DFT results

1. AlN2Ti (I4_1/amd, no. 141), Ta incorporated on the Ti sublattice (Ta_Ti), atomically ordered alloy: optB86b-vdW on r2SCAN geometries (remark: not checked against measurements) Ta impurity formation energy, referenced to bulk Ta and bulk Ti 1.69 eV
2. CuAu-I ordered In0.5Ga0.5As, S-H pair (S_As–H_i), In and Ga in alternate (001) planes (the real alloy is mostly random), charge 0, Cs symmetry, local vibrational mode: the 5th highest of 5: r²SCAN (remark: may lie within the host's longitudinal optical band) harmonic frequency shift Δω for ³⁴S relative to ³²S at the defect's sulfur site -6.8 cm⁻¹
3. amorphous In-Ga oxide (In:Ga = 2:1), Ga atom (bonded to 4 O; 3.32 Å from the defect) at interstitial H (charge -1; as a hydroxyl; nearest metals In at 2.4 Å, In at 2.5 Å, In at 2.5 Å, In at 2.9 Å and Ga at 3.2 Å): LAK on r2SCAN geometries (remark: such values missed their lab check; a learned potential made the glass; it may ionize in a larger cell; metals trap two of the electrons, and in HSE06 such forms are almost never as stable as charge +1; includes a lasting rearrangement of the glass) nuclear quadrupole coupling constant C_Q of ⁷¹Ga 20.7 MHz
4. Y solute at the Σ5(210)[001] STGB in bcc Mo, 0.89 nm² per solute atom: RPBE (remark: only its sign in r2SCAN was checked against measurements) Rice-Wang strengthening energy per solute atom (positive = strengthening, negative = embrittling), solute in its most stable site on either fracture surface -1.90 eV
5. N_O near the a-Al2O3/a-InGaZnO4 interface, 0.4 Å into the amorphous Al2O3 from interface 2, at a site bonded to 2 Al + 2 In, Fermi level at the VBM of amorphous InGaZnO4, against N2 molecules and O2 molecules: HISS (remark: one site in one model; not checked against measurements) formation energy, charge state 0 5.37 eV, formation energy, charge state -1 7.71 eV
6. the reaction RuCl4* → RuCl3* + Cl* on Ru/Si-terminated CsCl-type RuSi(110) precovered with 12.3 H per nm², 0.97 nm² cell: r2SCAN+rVV10//rev-vdW-DF2 (remark: the same calculation in rev-vdW-DF2 missed its lab check on clean surfaces' barriers; the saddle has no imaginary mode on a rigid slab; the layer rearranges into a higher form than its reference, and a lower one may exist; may be bound too weakly, as this method favours another spin) transition-state energy referenced to the vapour-phase reactant -1.97 eV, transition-state energy relative to that on the clean surface, both referenced to the gas phase 2.28 eV
7. β-silicon nitride, Si-H pair (Si_N–H_i), nitrogen site having 3 silicon neighbours, mean distance 1.74 Å, excess of spin-up over spin-down worth 1 μB at charge -1 and 0 μB at charge -2, charge -1 relaxed to a metastable form: DD-r2SCAN (remark: one charge is never the lowest (negative U); the pair isn't bound at some charges; such values missed their lab check) vertical transition energy for radiative electron capture, initial charge state -1 1.42 eV, vertical optical ionization energy, electron to the conduction band, initial charge state -2 4.01 eV, vertical emission energy for radiative hole capture at charge state -2 2.94 eV, vertical optical ionization energy, hole to the valence band, initial charge state -1 5.53 eV
8. silicon vacancy near the interface of pseudomorphic silicon on Si0.75Ge0.25(001), depth 2.1 Å in Si0.75Ge0.25 from interface 1, 4 Si nearest neighbours: HSE (remark: one site in one model; a nearby site is lower; a lower state of another sort isn't counted; this method missed its lab check) (0/-1) charge transition level above the Si VBM 0.64 eV, trap level depth E_c − E_t for the 0/-1 transition, relative to E_c of silicon 0.34 eV, defect transition level (-1/-2) above E_V of Si0.75Ge0.25 0.60 eV, E_C − E_t (-1/-2, Si0.75Ge0.25) 0.40 eV, (-1/-2) charge transition level above the Si VBM 0.77 eV, trap level depth E_c − E_t for the -1/-2 transition, relative to E_c of silicon 0.21 eV
9. α-In2Se3-like In2S3 homobilayer in AcBbA BcCaB registry (bottom layer tetrahedral side up, top layer tetrahedral side down), compressed along the stacking direction at 2 GPa, stacking written bottom first, anions in caps: HSE06 on r2SCAN+rVV10 geometries (remark: not checked against measurements; a layer's own planes slip at some shifts, so it may keep its form only by symmetry) valence band edge relative to the vacuum level above the top surface (at 0.29 of the distance from Γ to M) -7.741 eV, layer-resolved VBM weight (layer 1, numbered bottom to top) 100 %, layer-resolved VBM weight (layer 2, numbered bottom to top) 0.00 %, conduction band minimum at Γ relative to the top vacuum level -5.891 eV, share of the CBM partial charge density in layer 1 from the bottom 46 %, share of the CBM partial charge density in layer 2 from the bottom 54 %
10. gas-phase oxidative addition Rh(EtCp) + HI → RhH(EtCp)I: ωB97X-D3(BJ) Hirshfeld partial charge on Rh in the reaction product 0.26 e
11. fluorinated (-111) face of monoclinic-phase HfO2 carrying 18.3 fluorine atoms per square nanometer, surface Hf atom (bonded to 4 F and 4 O; 2.2 Å below the adsorbate-free surface's top heavy atom) beside intact adsorbed SiHMe3, θ = 0.76 nm⁻²: PBEsol ΔSCF on r2SCAN+rVV10 geometries (remark: its lab check passed, but had no case like this; the surface is metastable, as it has a lower form; a bond of the surface opens; less sure for a transition metal in a compound) Hf 4f7/2 binding energy shift relative to the substrate peak 0.93 eV
12. Ga-Zn-O in the amorphous phase (Ga:Zn at. ratio 1:2), O atom (bonded to 5 Zn at 1.96 to 2.26 Å), quenched structure 5, no defects: r²SCAN (remark: such values missed their lab check; a learned potential made the glass) ¹⁷O quadrupole coupling constant (C_Q) -1.48 MHz, η_Q 0.87
13. platinum (Fm-3m, no. 225), substitutional Ti on the Pt site at the 1/2⟨110⟩ edge dislocation, Burgers vector b = 1/2⟨110⟩, ξ = ⟨112⟩, glide on (111), linear defect density of 1 per 9.6 Å: GGA-PBEsol shortest bond length of Ti at the dislocation core 2.61 Å, q_Löwdin(Ti) at the dislocation core 0.41 e, distance from the dislocation core center to the most stable site 1.4 Å, excess Voronoi volume of the lowest-energy site, evaluated in the undecorated dislocation core 8.3 %
14. the gas-phase ligand exchange NiCl2 + SiH(CH3)3 → NiHCl + SiCl(CH3)3: transition-state theory with Eckart tunneling on PW6B95-D3(BJ)//ωB97X-D3(BJ) (remark: not checked against measurements) base-10 logarithm of the limiting high-pressure rate constant k_∞ in cm³ molecule⁻¹ s⁻¹ at 100 °C -18.3, base-10 logarithm of the limiting high-pressure rate constant k_∞ in cm³ molecule⁻¹ s⁻¹ at 200 °C -17.3, base-10 logarithm of the limiting high-pressure rate constant k_∞ in cm³ molecule⁻¹ s⁻¹ at 300 °C -16.7, base-10 logarithm of the limiting high-pressure rate constant k_∞ in cm³ molecule⁻¹ s⁻¹ at 400 °C -16.2
15. tetragonal SrTiO3(001) with a TiO2 top layer, initially bare, after 9.9 HF per nm² are adsorbed, removal of one surface atom as SrF2(g), A = 1.21 nm² per surface cell: r2SCAN+rVV10 (remark: not checked against measurements; a rebuilt layer, which a real surface needn't reach; an upper bound) removal energy at the easiest site found, with any ligands taken from the surface 5.72 eV
16. one phosphorus atom on suspended defect-free monolayer 1H-WSe2: rev-vdW-DF2 on r2SCAN+rVV10 geometries (remark: barely checked against measurements; a lower state that displaces an atom of the sheet isn't counted) BE at the most stable site (vs. gas-phase atom, positive if bound) 0.58 eV
17. Ta substituting for Cu at the Σ5 (310)[001] symmetric tilt grain boundary in θ-CuAl2, one solute atom per 0.91 nm²: GGA-PBEsol (remark: not checked against measurements; a lower, rearranged form isn't counted; may depend strongly on the coverage) Rice-Wang strengthening energy per solute atom (positive = strengthening, negative = embrittling), solute in its most stable site on either fracture surface -0.13 eV
18. a-InGaZnO4 cooled at a rate of 3 × 10¹² K/s, In atom (bonded to 5 O; 3.81 Å from the defect) at interstitial H (charge -1; as H on metal; nearest metals Zn at 1.6 Å, Ga at 1.7 Å, Zn at 3.0 Å, Ga at 3.2 Å and In at 3.3 Å): HSE06 on r2SCAN geometries (remark: such values missed their lab check, which had only other elements; a learned potential made the glass; usually not the lowest form at this charge) ¹¹⁵In NQCC (C_Q) -268 MHz
19. 4H-SiC (P63mc), B on C's site next to Mg on Si's site, 4H polytype, charge -2, spin 1/2, on the quasi-cubic site of C and the quasi-cubic site of Si, about C3v symmetry: HSE net spin magnetization summed over all B sites 0.53 electrons, net spin magnetization summed over all C sites 0.24 electrons, net spin magnetization summed over all Mg sites 0.11 electrons, net spin magnetization summed over all Si sites 0.12 electrons
20. initially bare α-quartz SiO2(0001), closed by siloxane bridges, after replacing 7.0 O per nm² by S, A = 1.44 nm² per surface cell: r2SCAN+rVV10 Bader charge before modification (mean), lifted surface Si bonded to 3 added S 3.35 e, mean Bader charge on the modified surface, lifted Si bonded to 3 added S 2.93 e, mean d(Si–O) of intact back bonds before modification (lifted surface Si bearing 3 added S) 1.613 Å, average post-modification Si–O bond distance over the unbroken backbonds of lifted surface Si coordinated to 3 added S 1.626 Å
21. ZrN (Fm-3m), under a constant hydrostatic pressure of 8 GPa, in shear on (110) along [1-10], other stresses relaxed, stress and strain counted from the hydrostatic state: GGA-PBEsol true shear stress τ at γ = 1.4% 3.63 GPa, true shear stress τ at γ = 3.5% 9.11 GPa, true shear stress τ at γ = 7% 18.0 GPa, true shear stress τ at γ = 10.5% 25.6 GPa
22. gaseous WOCl3(thf), name: trichlorooxo(tetrahydrofuran)tungsten: ωB97M-V//ωB97X-D3(BJ) (remark: not checked against measurements; a ground state's spin is unsure) adiabatic EA 1.68 eV
23. MgZnSe2 (P-4m2), Ta on Zn's site, an ordered alloy: r2SCAN+rVV10 with HSE06 band edges (remark: spin-orbit coupling matters here, and is left out; less sure for a partly filled d or f shell; a charge may not be stable; the host's gap may be too narrow) (0/1+) charge transition level above the VBM 2.75 eV, (0/1+) charge transition level below the CBM 0.19 eV, (1-/0) charge transition level above the VBM 2.85 eV, (1-/0) charge transition level below the CBM 0.10 eV
24. amorphous phase of In-Ga-Zn-O with 1:3:6 cation stoichiometry, Zn atom (neighbours O at 1.85, 1.93, 1.95 and 2.00 Å; nearest metal Zn at 2.82 Å; 5.89 Å from the defect) at an O vacancy holding one H (charge 0; as H on metal; the missing O was bonded to 1 Ga and 3 Zn; nearest metals Zn at 1.5 Å, Ga at 2.0 Å, Zn at 2.5 Å, Ga at 3.1 Å and Zn at 3.1 Å): LAK on r2SCAN geometries (remark: not checked against measurements; a learned potential made the glass; the isotropic part lacks core polarization; this form is never the stable one in HSE06) ⁶⁷Zn isotropic hf coupling 10.0 MHz, principal ⁶⁷Zn hyperfine coupling constant of smallest magnitude 9.0 MHz, principal ⁶⁷Zn HFCC (middle in magnitude) 9.3 MHz, zinc-67 principal hyperfine parameter A of largest magnitude 11.7 MHz